First-principles data

trigonal ordered ZnSe0.5Te0.5(11-20) slab (#156), 8.3-Å-thick slab; DFT-LDA; electron affinity: 3.82 eV
hexagonal ordered Ge0.75Si0.25(10-10) slab (#186), H-terminated 3.4 Å slab; hybrid DFT (HSE06); calculated minimum direct band gap: 2.580 eV
defect chalcopyrite zinc indium selenide, Pb(In) center (site 2 of 2), doped at 1 in 10, biaxially strained by -1% in the (001) plane; AM05; calculated widest band gap in the vicinity of the Fermi level: 0.656 eV; calculated highest occupied to lowest unoccupied eigenvalue gap: 0.000 eV [experiment: undoped ZnIn2Se4 (defect chalcopyrite, I-4): band gap 1.82 eV (photoelectric)]
rhombohedral ordered Hf0.2Zr0.8Se2(10-11) slab (#166), 8.5-Å-thick slab; DFT (PBEsol); electron affinity: 5.46 eV
MgZn3S4 (P-43m); DFT (PBE); highest Γ-point phonon frequency of the simulation cell: 349.2 cm⁻¹; mixing enthalpy with respect to F-43m ZnS and F-43m MgS: 8.348 meV atom⁻¹
CaMgO4 (P21/c); DFT-LDA (remark: doubtful: it includes the strain energy of another functional's geometry); formation enthalpy: -2.13 eV/atom
CsKHCl (P4mm), neutral H vacancy, 32-atom cell; PBEsol+D3(BJ); total magnetization of the cell: 1 Bohr magnetons; maximum site-projected spin moment: 0.119 Bohr magnetons
orthorhombic Sc2AlN3 (#36); DFT (PBEsol); average volume per atom: 12.1 Å3/atom
rhombohedral Ti4C3N (#166); DFT (PBEsol); calculated energy gap: 0.00 eV
tetragonal LiPt3CdZn3 (#115), V(Zn)⁰ center (next to 2 Cd, 2 Li, 6 Pt and 2 Zn), 32-atom supercell, referenced to the pure elements; WC (remark: doubtful: it includes the strain energy of another functional's geometry); formation energy E_f: 1.89 eV
SnSe2 (tin diselenide), Bi(Sn) center in a sheet, 8.33% Bi-doped; DFT (r2SCAN) (remark: doubtful); total magnetization of the cell: 0.500 Bohr magnetons; maximum site-projected spin moment: 0.043 Bohr magnetons
hexagonal CoCu(11-20) slab (#187), 6.2-Å-thick slab; PET-OMat-S (machine-learned potential); surface energy: 1.97 J/m2
hexagonal CoNi3(0001) slab (#194), 4.0-Å-thick slab; DFT-LDA; mean density of states in a window of roughly ±0.2 eV centred on EF: 1.584 states/eV per atom; spin polarization P close to the Fermi level: -77.07 %; maximum site-projected spin moment: 1.716 Bohr magnetons
cubic Co7Al9 (#221), Co(Al)⁰ center (next to 8 Al and 6 Co), in the cobalt-rich limit, using a cell of 32 atoms; optB86b-vdW (remark: doubtful: it includes the strain energy of another functional's geometry); formation energy E_f: -2.92 eV
orthorhombic TiSi (titanium monosilicide) (#65), Sc(Ti) center, 1 out of 16; MACE-MPA-0 (machine-learned potential); substitutional energy: 0.18 eV
Ta2TeSe2S (P3m1); DFT-LDA; mean density of states in a window of roughly ±0.4 eV centred on EF: 0.532 states/eV per atom
trigonal Hf2Si3C5 (#156), B(C) center (site 5 of 5), 1 out of 15; DFT (PBE) (remark: doubtful: it includes the strain energy of another functional's geometry); substitutional energy: 1.42 eV
GaAlNAs (P2221); DFT (PBEsol) (remark: doubtful); mean density of states in a window of roughly ±0.4 eV centred on EF: 0.137 states/eV per atom
rock-salt barium selenide(001) slab (#225), 10.0-Å-thick slab; PBE0@PBE; calculated minimum direct band gap: 3.570 eV [experiment: bulk BaSe (NaCl structure, Fm-3m): smallest direct gap 3.66 eV (2 K, at X)]
YCBr (C2/m); DFT-LDA; mean density of states in a window of roughly ±0.2 eV centred on EF: 0.273 states/eV per atom
orthorhombic Co3Pd (#44); SevenNet-0 (machine-learned potential); compression modulus: 161 GPa
BiSbSe3, neutral Sb-on-Se antisite (next to 3 Sb) in a sheet, under +1.5% of biaxial strain in its plane, 35-atom cell, from the pure elements; RPBE (remark: doubtful: it includes the strain energy of another functional's geometry); formation energy E_f: 1.23 eV
GaAlSb2 (P3m1), neutral Sb vacancy (site 1 of 6), 36-atom cell, from the pure elements; DFT (r2SCAN) (remark: doubtful: it includes the strain energy of another functional's geometry); formation energy E_f: 2.93 eV
cubic Cu3AgBr4 (#215); GFN1-xTB (tight binding); reciprocal of the direction-averaged inverse hole effective mass: 2.315 mₑ; Voigt–Reuss–Hill shear modulus: 9.04 GPa; Young's modulus (Voigt–Reuss–Hill average): 25.51 GPa; highest Γ-point phonon frequency of the simulation cell: 179.9 cm⁻¹; mixing enthalpy with respect to F-43m AgBr and F-43m CuBr: -8.313 meV atom⁻¹; VRH Poisson's ratio: 0.411